DFT results

Task: estimate the PBEsol result for NaCaAg2Te4 in I4mm, tetragonal.
Answer: λ × mean-squared phonon energy 43 meV² and ω_ln 9.7 meV

Task: estimate the HSE06 result for ThSe2 in Pnma, orthorhombic.
Answer: theoretical bandgap 1.23 eV